rVV10 run on InGa2TeSe2 (#156), +3.6% (0001) biaxial strain finished: energy relative to the unstrained cell = 16.80 meV/atom, mean in-plane stress, positive in tension = 2.414 GPa
SOGGA run on Hf2ZrS6 (#8), +2% [100] uniaxial strain finished: energy relative to the unstrained cell = 2.513 meV/atom, uniaxial stress, positive in tension = 1.927 GPa
r2SCAN+D3(BJ)-ATM+SOC run on PtSSe (C2/m), -1.2% biaxial strain in the (100) plane finished: energy relative to the unstrained cell = 3.875 meV/atom, mean in-plane stress, positive in tension = -2.418 GPa
DFT-LDA run on MgLaCuP2 (#156), -2.4% (11-20) biaxial strain finished: energy relative to the unstrained cell = 12.80 meV/atom, mean in-plane stress, positive in tension = -4.459 GPa